First-principles data

formula  space group  functional  real refractive index (589 nm)  real refractive index (193 nm)  optical extinction coefficient at a wavelength of 193 nm
YAsTe  Pnma  TASK  3.780  1.624  2.285